Simulation summary

We ran r2SCAN on r2SCAN+rVV10 geometries on an O atom (in a molecule with no bond to the surface; bonded to C; accepting 2 H bonds from O) of intact adsorbed benzaldehyde on (101) surface of α-cristobalite SiO2 with a single-silanol density of 4.9 nm⁻² (coverage 0.61 per nm²) and found that its net Bader charge of the oxygen atom in the ground state is -1.20 e, its net Bader charge of the core-ionized oxygen atom, core-hole charge included is -0.72 e and its extra electrons in the adsorbate's Bader volumes with the core hole relative to the ground state (overestimate of charge transfer) is 0.12.